G0W0@PBEsol run on Li4CdIn3 (P-4m2), start: PBEsol finished: PBEsol+G0W0 quasiparticle lifetime of electrons 2 eV above the Fermi level = 17.2 fs, hot-electron inelastic scattering length at 2 eV by G0W0 starting from PBEsol = 12.2 nm, inelastic lifetime τ of 2 eV holes from PBEsol-based G0W0 = 7.2 fs, hole λ_inel (2 eV, G₀W₀ on PBEsol) = 4.9 nm, hot-electron inelastic scattering length at 5 eV by G0W0 starting from PBEsol = 2.1 nm
G0W0@PBEsol run on MgNiGa4 (Cmcm), start: PBEsol finished: PBEsol+G0W0 quasiparticle lifetime of electrons 2 eV above the Fermi level = 13.4 fs, hot-electron inelastic scattering length at 2 eV by G0W0 starting from PBEsol = 11.5 nm, inelastic lifetime τ of 2 eV holes from PBEsol-based G0W0 = 8.5 fs, hole λ_inel (2 eV, G₀W₀ on PBEsol) = 1.6 nm, hot-electron inelastic scattering length at 5 eV by G0W0 starting from PBEsol = 2.53 nm
G0W0@PBEsol run on Ag4 Sb1 Se5 (I4/m), start: PBEsol finished: PBEsol+G0W0 quasiparticle lifetime of electrons 2 eV above the Fermi level = 14.1 fs, hot-electron inelastic scattering length at 2 eV by G0W0 starting from PBEsol = 9.0 nm, inelastic lifetime τ of 2 eV holes from PBEsol-based G0W0 = 3.3 fs, hole λ_inel (2 eV, G₀W₀ on PBEsol) = 1.4 nm, hot-electron inelastic scattering length at 5 eV by G0W0 starting from PBEsol = 1.4 nm
G0W0@PBEsol run on Al2 Ge2 Sc1 (P3̄m1), start: PBEsol finished: PBEsol+G0W0 quasiparticle lifetime of electrons 2 eV above the Fermi level = 3.5 fs, hot-electron inelastic scattering length at 2 eV by G0W0 starting from PBEsol = 1.7 nm, inelastic lifetime τ of 2 eV holes from PBEsol-based G0W0 = 14.3 fs, hole λ_inel (2 eV, G₀W₀ on PBEsol) = 8.3 nm, hot-electron inelastic scattering length at 5 eV by G0W0 starting from PBEsol = 0.8 nm
G0W0@PBEsol run on D023 ZrAl₃ (I4/mmm), start: PBEsol finished: PBEsol+G0W0 quasiparticle lifetime of electrons 2 eV above the Fermi level = 11.6 fs, hot-electron inelastic scattering length at 2 eV by G0W0 starting from PBEsol = 5.2 nm, inelastic lifetime τ of 2 eV holes from PBEsol-based G0W0 = 10.0 fs, hole λ_inel (2 eV, G₀W₀ on PBEsol) = 4.8 nm, hot-electron inelastic scattering length at 5 eV by G0W0 starting from PBEsol = 0.9 nm
G0W0@PBEsol run on B2 FeCo (Pm3̄m) finished: PBEsol+G0W0 quasiparticle lifetime of electrons 2 eV above the Fermi level = 3.0 fs, hot-electron inelastic scattering length at 2 eV by G0W0 starting from PBEsol = 2.0 nm, hot-electron inelastic scattering length at 5 eV by G0W0 starting from PBEsol = 1.2 nm, inelastic lifetime τ of 2 eV holes from PBEsol-based G0W0 = 6.7 fs, hole λ_inel (2 eV, G₀W₀ on PBEsol) = 1.3 nm, majority-to-minority electron IMFP ratio λ↑/λ↓ at 2 eV from G₀W₀ with a PBEsol starting point = 19.0
G0W0@PBEsol run on Li1 Ni2 Si1 (Fm3̄m), start: PBEsol finished: PBEsol+G0W0 quasiparticle lifetime of electrons 2 eV above the Fermi level = 5.2 fs, hot-electron inelastic scattering length at 2 eV by G0W0 starting from PBEsol = 5.0 nm, inelastic lifetime τ of 2 eV holes from PBEsol-based G0W0 = 3.6 fs, hole λ_inel (2 eV, G₀W₀ on PBEsol) = 0.6 nm, hot-electron inelastic scattering length at 5 eV by G0W0 starting from PBEsol = 1.9 nm
G0W0@PBEsol run on Ba1 Sr1 (Cmmm), start: PBEsol finished: PBEsol+G0W0 quasiparticle lifetime of electrons 2 eV above the Fermi level = 1.81 fs, hot-electron inelastic scattering length at 2 eV by G0W0 starting from PBEsol = 0.9 nm, inelastic lifetime τ of 2 eV holes from PBEsol-based G0W0 = 1.1 fs, hole λ_inel (2 eV, G₀W₀ on PBEsol) = 0.6 nm, hot-electron inelastic scattering length at 5 eV by G0W0 starting from PBEsol = 0.3 nm
G0W0@PBEsol run on As1 Au1 Sr1 (P6₃/mmc), start: PBEsol finished: PBEsol+G0W0 quasiparticle lifetime of electrons 2 eV above the Fermi level = 13.9 fs, hot-electron inelastic scattering length at 2 eV by G0W0 starting from PBEsol = 7.6 nm, inelastic lifetime τ of 2 eV holes from PBEsol-based G0W0 = 12.6 fs, hole λ_inel (2 eV, G₀W₀ on PBEsol) = 6.9 nm, hot-electron inelastic scattering length at 5 eV by G0W0 starting from PBEsol = 1.5 nm
G0W0@PBEsol run on Fe2 Ir1 (I4/mmm) finished: PBEsol+G0W0 quasiparticle lifetime of electrons 2 eV above the Fermi level = 2.6 fs, hot-electron inelastic scattering length at 2 eV by G0W0 starting from PBEsol = 1.3 nm, hot-electron inelastic scattering length at 5 eV by G0W0 starting from PBEsol = 1.3 nm, inelastic lifetime τ of 2 eV holes from PBEsol-based G0W0 = 3.8 fs, hole λ_inel (2 eV, G₀W₀ on PBEsol) = 0.8 nm, majority-to-minority electron IMFP ratio λ↑/λ↓ at 2 eV from G₀W₀ with a PBEsol starting point = 13.2
G0W0@PBEsol run on Au2 Ga2 In1 (P6₃/mmc), start: PBEsol finished: PBEsol+G0W0 quasiparticle lifetime of electrons 2 eV above the Fermi level = 11.8 fs, hot-electron inelastic scattering length at 2 eV by G0W0 starting from PBEsol = 11.9 nm, inelastic lifetime τ of 2 eV holes from PBEsol-based G0W0 = 9.2 fs, hole λ_inel (2 eV, G₀W₀ on PBEsol) = 8.2 nm, hot-electron inelastic scattering length at 5 eV by G0W0 starting from PBEsol = 2.5 nm
G0W0@PBEsol run on L12 Ni₃Ge, start: PBEsol finished: PBEsol+G0W0 quasiparticle lifetime of electrons 2 eV above the Fermi level = 7.5 fs, hot-electron inelastic scattering length at 2 eV by G0W0 starting from PBEsol = 6.9 nm, inelastic lifetime τ of 2 eV holes from PBEsol-based G0W0 = 2.1 fs, hole λ_inel (2 eV, G₀W₀ on PBEsol) = 0.3 nm, hot-electron inelastic scattering length at 5 eV by G0W0 starting from PBEsol = 1.83 nm
G0W0@PBEsol run on Lu1 P4 Ru6 (P6̄m2), start: PBEsol finished: PBEsol+G0W0 quasiparticle lifetime of electrons 2 eV above the Fermi level = 7.9 fs, hot-electron inelastic scattering length at 2 eV by G0W0 starting from PBEsol = 1.3 nm, inelastic lifetime τ of 2 eV holes from PBEsol-based G0W0 = 3.7 fs, hole λ_inel (2 eV, G₀W₀ on PBEsol) = 0.7 nm, hot-electron inelastic scattering length at 5 eV by G0W0 starting from PBEsol = 0.9 nm
G0W0@PBEsol run on Ag2 Au3 (P4/m), start: PBEsol finished: PBEsol+G0W0 quasiparticle lifetime of electrons 2 eV above the Fermi level = 16.4 fs, hot-electron inelastic scattering length at 2 eV by G0W0 starting from PBEsol = 22.7 nm, hot-electron inelastic scattering length at 5 eV by G0W0 starting from PBEsol = 4.08 nm
G0W0@PBEsol run on τ-Co₂₀Al₃B₆ finished: PBEsol+G0W0 quasiparticle lifetime of electrons 2 eV above the Fermi level = 3.4 fs, hot-electron inelastic scattering length at 2 eV by G0W0 starting from PBEsol = 1.2 nm, hot-electron inelastic scattering length at 5 eV by G0W0 starting from PBEsol = 0.6 nm, inelastic lifetime τ of 2 eV holes from PBEsol-based G0W0 = 2.0 fs, hole λ_inel (2 eV, G₀W₀ on PBEsol) = 0.2 nm, majority-to-minority electron IMFP ratio λ↑/λ↓ at 2 eV from G₀W₀ with a PBEsol starting point = 3.1
G0W0@PBEsol run on B2 CoGa, start: PBEsol finished: PBEsol+G0W0 quasiparticle lifetime of electrons 2 eV above the Fermi level = 4.5 fs, hot-electron inelastic scattering length at 2 eV by G0W0 starting from PBEsol = 4.2 nm, inelastic lifetime τ of 2 eV holes from PBEsol-based G0W0 = 2.6 fs, hole λ_inel (2 eV, G₀W₀ on PBEsol) = 0.5 nm, hot-electron inelastic scattering length at 5 eV by G0W0 starting from PBEsol = 2.6 nm
G0W0@PBEsol run on In3 Ti4 Zn1 (P4/mmm), start: PBEsol finished: PBEsol+G0W0 quasiparticle lifetime of electrons 2 eV above the Fermi level = 2.5 fs, hot-electron inelastic scattering length at 2 eV by G0W0 starting from PBEsol = 0.7 nm, inelastic lifetime τ of 2 eV holes from PBEsol-based G0W0 = 3.4 fs, hole λ_inel (2 eV, G₀W₀ on PBEsol) = 1.5 nm, hot-electron inelastic scattering length at 5 eV by G0W0 starting from PBEsol = 0.6 nm
G0W0@PBEsol run on Ni1 Sc1 (Pm3̄m), start: PBEsol finished: PBEsol+G0W0 quasiparticle lifetime of electrons 2 eV above the Fermi level = 6.2 fs, hot-electron inelastic scattering length at 2 eV by G0W0 starting from PBEsol = 1.8 nm, inelastic lifetime τ of 2 eV holes from PBEsol-based G0W0 = 4.2 fs, hole λ_inel (2 eV, G₀W₀ on PBEsol) = 0.6 nm, hot-electron inelastic scattering length at 5 eV by G0W0 starting from PBEsol = 0.4 nm
G0W0@PBEsol run on In1 N3 Ti4 (P6₃/mmc), start: PBEsol finished: PBEsol+G0W0 quasiparticle lifetime of electrons 2 eV above the Fermi level = 4.2 fs, hot-electron inelastic scattering length at 2 eV by G0W0 starting from PBEsol = 0.8 nm, inelastic lifetime τ of 2 eV holes from PBEsol-based G0W0 = 5.7 fs, hole λ_inel (2 eV, G₀W₀ on PBEsol) = 2.4 nm, hot-electron inelastic scattering length at 5 eV by G0W0 starting from PBEsol = 0.3 nm
G0W0@PBEsol run on Cd3 Ti4 (I4/mmm), start: PBEsol finished: PBEsol+G0W0 quasiparticle lifetime of electrons 2 eV above the Fermi level = 3.4 fs, hot-electron inelastic scattering length at 2 eV by G0W0 starting from PBEsol = 0.9 nm, inelastic lifetime τ of 2 eV holes from PBEsol-based G0W0 = 3.2 fs, hole λ_inel (2 eV, G₀W₀ on PBEsol) = 1.3 nm, hot-electron inelastic scattering length at 5 eV by G0W0 starting from PBEsol = 0.7 nm
G0W0@PBEsol run on GaAl2C (P63/mmc), start: PBEsol finished: PBEsol+G0W0 quasiparticle lifetime of electrons 2 eV above the Fermi level = 16.1 fs, hot-electron inelastic scattering length at 2 eV by G0W0 starting from PBEsol = 18.0 nm, inelastic lifetime τ of 2 eV holes from PBEsol-based G0W0 = 7.4 fs, hole λ_inel (2 eV, G₀W₀ on PBEsol) = 5.5 nm, hot-electron inelastic scattering length at 5 eV by G0W0 starting from PBEsol = 2.7 nm
G0W0@PBEsol run on L21 Ru₂FeSi finished: PBEsol+G0W0 quasiparticle lifetime of electrons 2 eV above the Fermi level = 4.0 fs, hot-electron inelastic scattering length at 2 eV by G0W0 starting from PBEsol = 2.4 nm, hot-electron inelastic scattering length at 5 eV by G0W0 starting from PBEsol = 1.2 nm, inelastic lifetime τ of 2 eV holes from PBEsol-based G0W0 = 4.8 fs, hole λ_inel (2 eV, G₀W₀ on PBEsol) = 1.2 nm, majority-to-minority electron IMFP ratio λ↑/λ↓ at 2 eV from G₀W₀ with a PBEsol starting point = 2.6